Task: estimate the DFT (r2SCAN) result for PtNb(100) surface (Pmma) (6.9 Å film).
Answer: mean nearest-neighbor separation 2.739 Å, z$_{max}$ − z$_{min}$ of the slab's atomic positions 4.542 Å and minimum interatomic distance 2.738 Å

Q: What does DFT (PBEsol) give for a (110) thin film of AgZr$_2$Hf (about 9 Å thick, with Sc for the outermost Zr)?
A: The mean nearest-neighbor separation is 2.917 Å, the vertical height h between the lowest and highest atoms is 6.621 Å and the distance from a substituted site to the nearest host atom in the film is 2.915 Å.

Q: What does hybrid DFT (HSE06) give for the (010) surface of Cd3ZnSe3Te (Cm) (6.4 Å film)?
A: The mean nearest-neighbor separation is 2.550 Å, the z$_{max}$ − z$_{min}$ of the slab's atomic positions is 4.916 Å and the minimum interatomic distance is 2.397 Å.

Task: estimate the DFT (r2SCAN) result for NbZrSi(010) surface (Pnma) (5.4 Å film).
Answer: mean nearest-neighbor separation 2.645 Å, z$_{max}$ − z$_{min}$ of the slab's atomic positions 3.788 Å and minimum interatomic distance 2.577 Å

Q: What does DFT (PBEsol) give for AlAuPr(010) surface (Pnma) (4.5 Å film)?
A: The mean nearest-neighbor separation is 2.729 Å, the z$_{max}$ − z$_{min}$ of the slab's atomic positions is 2.521 Å and the minimum interatomic distance is 2.597 Å.

Q: What does hybrid DFT (HSE06) give for RbFr$_2$Sb(0001) surface (P6$_3$/mmc) (18.0 Å film)?
A: The mean nearest-neighbor separation is 3.924 Å, the z$_{max}$ − z$_{min}$ of the slab's atomic positions is 16.46 Å and the minimum interatomic distance is 3.745 Å.

Q: What does hybrid DFT (HSE06) give for LaCsSTe(11$\bar{2}$0) surface (R3m) (8.9 Å film)?
A: The mean nearest-neighbor separation is 3.027 Å, the z$_{max}$ − z$_{min}$ of the slab's atomic positions is 7.598 Å and the minimum interatomic distance is 2.722 Å.

Task: estimate the DFT (r2SCAN) result for the (11-20) surface of MgTi2C (P63/mmc) (7.7 Å film).
Answer: mean nearest-neighbor separation 2.284 Å, z$_{max}$ − z$_{min}$ of the slab's atomic positions 6.081 Å and minimum interatomic distance 1.970 Å

Q: What does DFT (PBEsol) give for a (001) thin film of NbTi$_2$ (about 13 Å thick, with Hf for the outermost Ti)?
A: The mean nearest-neighbor separation is 2.806 Å, the vertical height h between the lowest and highest atoms is 11.86 Å and the distance from a substituted site to the nearest host atom in the film is 2.852 Å.

Task: estimate the DFT (PBEsol) result for a (010) thin film of Pd$_4$InSb$_3$ (about 11 Å thick (on the ordered crystal's own axes), with As for the outermost Sb).
Answer: mean nearest-neighbor separation 2.588 Å, vertical height h between the lowest and highest atoms 10.19 Å and distance from a substituted site to the nearest host atom in the film 2.382 Å

Q: What does DFT (PBEsol) give for a (110) thin film of Al$_5$Ni$_2$Pt$_2$Rh (about 8 Å thick (on the ordered crystal's own axes), with Ag for the outermost Pt)?
A: The mean nearest-neighbor separation is 2.508 Å, the vertical height h between the lowest and highest atoms is 6.727 Å and the distance from a substituted site to the nearest host atom in the film is 2.677 Å.

Q: What does DFT (r2SCAN) give for AlScGe(100) surface (Cmcm) (3.9 Å film)?
A: The mean nearest-neighbor separation is 2.641 Å, the z$_{max}$ − z$_{min}$ of the slab's atomic positions is 2.130 Å and the minimum interatomic distance is 2.610 Å.

Q: What does hybrid DFT (HSE06) give for a (001) slab of aluminium phosphide (AlP) (P4$_2$/mnm) (3.9 Å film)?
A: The mean nearest-neighbor separation is 2.267 Å, the z$_{max}$ − z$_{min}$ of the slab's atomic positions is 2.318 Å and the minimum interatomic distance is 2.267 Å.

Task: estimate the hybrid DFT (HSE06) result for the (0001) surface of Lu2O3 (R-3c) (9.8 Å film).
Answer: mean nearest-neighbor separation 2.121 Å, z$_{max}$ − z$_{min}$ of the slab's atomic positions 8.560 Å and minimum interatomic distance 2.018 Å

Q: What does DFT (r2SCAN) give for Ir$_6$TiMg$_5$(001) surface (Immm) (6.5 Å film)?
A: The mean nearest-neighbor separation is 2.595 Å, the z$_{max}$ − z$_{min}$ of the slab's atomic positions is 4.798 Å and the minimum interatomic distance is 2.503 Å.

Task: estimate the hybrid DFT (HSE06) result for ZnCd$_4$S$_5$(100) surface (Imm2) (8.1 Å film).
Answer: mean nearest-neighbor separation 2.418 Å, z$_{max}$ − z$_{min}$ of the slab's atomic positions 6.615 Å and minimum interatomic distance 2.272 Å